| Compound | Case | Theory | Remark | Result |
|---|---|---|---|---|
| O-site vacancy in 5:1 In:Y amorphous oxide (cation atomic ratio) | site mean | DD-PBE0 + transition-state theory with r2SCAN prefactors | a learned potential made the glass; not checked against measurements; only 6 of 12 sites gave a value; in r2SCAN it would probably ionise first at most sites; a larger cell would probably lower r2SCAN's barrier at most sites | order of magnitude (log10) of the per-second rate of the vacancy's lowest-barrier move at 100 °C, charge state 0 -4.0; order of magnitude (log10) of the per-second rate of the vacancy's lowest-barrier move at 250 °C, charge state 0 0.9; order of magnitude (log10) of the per-second rate of the vacancy's lowest-barrier move at 400 °C, charge state 0 3.7 |
| interstitial H in amorphous In-Ga-Zn oxide (In:Ga:Zn = 4:1:1) | mean over sites | HSE06 (relaxed in HSE06) + transition-state theory with r2SCAN prefactors | a learned potential made the glass; not checked against measurements | log10 proton-transfer rate constant (s⁻¹) at 100 °C, O–H···O → O···H–O, lowest-barrier hop, q = +1 6.0; log10 proton-transfer rate constant (s⁻¹) at 250 °C, O–H···O → O···H–O, lowest-barrier hop, q = +1 8.0; log10 proton-transfer rate constant (s⁻¹) at 400 °C, O–H···O → O···H–O, lowest-barrier hop, q = +1 9.1 |
| interstitial N₂ in amorphous InGaZnO_x (In:Ga:Zn = 1:1:4) | averaged over void-adjacent sites | DD-PBE0 + transition-state theory with r2SCAN prefactors | a learned potential made the glass; not checked against measurements; a lower hop is often missed; one hop doesn't show how mobile it is | log10 of the per-second rate of N₂ relocation over the lowest barrier, 0 charge state, 100 °C -11.9; log10 of the per-second rate of N₂ relocation over the lowest barrier, 0 charge state, 250 °C -5.0; log10 of the per-second rate of N₂ relocation over the lowest barrier, 0 charge state, 400 °C -1.1 |
| an O vacancy in amorphous In-Ga-Zn oxide (In:Ga:Zn = 4:2:3) | mean over sites | HISS + transition-state theory with r2SCAN prefactors | a learned potential made the glass; not checked against measurements | order of magnitude (log10) of the per-second rate of the vacancy's lowest-barrier move at 100 °C, charge state +2 5.1 |
| interstitial H in amorphous In-Ga-Sn-Zn oxide (In:Ga:Sn:Zn = 2:1:1:2) | mean over sites | HISS + transition-state theory with r2SCAN prefactors | a learned potential made the glass; not checked against measurements | log10 proton-transfer rate constant (s⁻¹) at 100 °C, O–H···O → O···H–O, lowest-barrier hop, q = +1 3.3; log10 proton-transfer rate constant (s⁻¹) at 250 °C, O–H···O → O···H–O, lowest-barrier hop, q = +1 6.1; log10 proton-transfer rate constant (s⁻¹) at 400 °C, O–H···O → O···H–O, lowest-barrier hop, q = +1 7.7 |
| interstitial N₂ in amorphous InGaZnO_x (In:Ga:Zn = 2:1:3) | averaged over void-adjacent sites | DD-PBE0 + transition-state theory with r2SCAN prefactors | a learned potential made the glass; not checked against measurements; a lower hop is often missed; one hop doesn't show how mobile it is | log10 of the per-second rate of N₂ relocation over the lowest barrier, 0 charge state, 100 °C -11.0; log10 of the per-second rate of N₂ relocation over the lowest barrier, 0 charge state, 250 °C -4.2; log10 of the per-second rate of N₂ relocation over the lowest barrier, 0 charge state, 400 °C -0.4 |
| O vacancy holding one H in amorphous In-La oxide (In:La = 5:1) | site mean | HISS + transition-state theory with r2SCAN prefactors | a learned potential made the glass; not checked against measurements; in r2SCAN it would probably ionise first at some sites | log10 of the hop rate (s⁻¹) for the lowest-barrier jump of metal-bound H to form a hydroxyl, charge state +1, 100 °C -5.7; log10 of the hop rate (s⁻¹) for the lowest-barrier jump of metal-bound H to form a hydroxyl, charge state +1, 250 °C -0.4; log10 of the hop rate (s⁻¹) for the lowest-barrier jump of metal-bound H to form a hydroxyl, charge state +1, 400 °C 2.6 |
| interstitial H in amorphous In-Ti-O with an In/Ti atomic ratio of 5/1 | site mean | HSE06 + transition-state theory with r2SCAN prefactors | a learned potential made the glass; not checked against measurements; in r2SCAN it would probably ionise first at some sites | common logarithm of the jump frequency in s⁻¹ for the lowest-barrier H migration step among metal cations, charge state -1, at 100 °C 3.7; common logarithm of the jump frequency in s⁻¹ for the lowest-barrier H migration step among metal cations, charge state -1, at 250 °C 6.4; common logarithm of the jump frequency in s⁻¹ for the lowest-barrier H migration step among metal cations, charge state -1, at 400 °C 7.9 |
| fluorine incorporated in place of oxygen in an amorphous Ga-Zn-O network (Ga-to-Zn ratio of 2 to 1) | site mean | HISS + transition-state theory with r2SCAN prefactors | a learned potential made the glass; not checked against measurements; a lower hop is often missed; one hop doesn't show how mobile it is | log10 of the lowest-barrier hop rate per second, charge +1, F moving to another site, at 100 °C -9.7; log10 of the lowest-barrier hop rate per second, charge +1, F moving to another site, at 250 °C -3.2; log10 of the lowest-barrier hop rate per second, charge +1, F moving to another site, at 400 °C 0.4 |
| O-site vacancy in 2:1 In:Al amorphous oxide (cation atomic ratio) | site mean | r2SCAN + transition-state theory | a learned potential made the glass; not checked against measurements | order of magnitude (log10) of the per-second rate of the vacancy's lowest-barrier move at 100 °C, charge state +2 5.4; order of magnitude (log10) of the per-second rate of the vacancy's lowest-barrier move at 250 °C, charge state +2 7.6 |
| chlorine incorporated in place of oxygen in an amorphous In-Zn-O network (In-to-Zn ratio of 2 to 1) | site mean | r2SCAN + transition-state theory | a learned potential made the glass; not checked against measurements; only 4 of 8 sites gave a value; a lower hop is often missed; one hop doesn't show how mobile it is | log10 of the lowest-barrier hop rate per second, charge +1, Cl moving to another site, at 100 °C -7.4; log10 of the lowest-barrier hop rate per second, charge +1, Cl moving to another site, at 250 °C -1.4; log10 of the lowest-barrier hop rate per second, charge +1, Cl moving to another site, at 400 °C 1.9 |